PBEsol predicts that Mg2Zn2CdO5 in Cm (remark: doubtful) has an ε(0) of 9.
r²SCAN+D3(BJ)-ATM predicts that YLaRbKTe4 in P2/m has an ε(0) of 12.
PBEsol+D3(BJ)-ATM gives KTaF6 (potassium hexafluorotantalate) in Fm-3m an ε(0) of 4.
r2SCAN predicts that Bi2ScSbS6 in P1 has an ε(0) of 30.
r2SCAN predicts that AgAlO2 (silver aluminate) in P63/mmc (under uniaxial strain of +3% in the [0001] direction) has an ε(0) of 10.
PBEsol gives BeCdO2 in I-42d an ε(0) of 12.
r2SCAN gives Cd3MgS4 in P3m1 (under uniaxial strain of +1.5% in the [0001] direction) an ε(0) of 8.
PBEsol predicts that GaRb4I5 in I4 has an ε(0) of 9.
PBEsol predicts that Ba4H4IBr3 in I4mm has an ε(0) of 10.
PBEsol gives Sn2GeSiO8 in C2/m an ε(0) of 13.
PBEsol gives Sr2TeCl2 in P-3m1 an ε(0) of 9.
PBEsol gives Al2SSe2 in Imm2 an ε(0) of 9.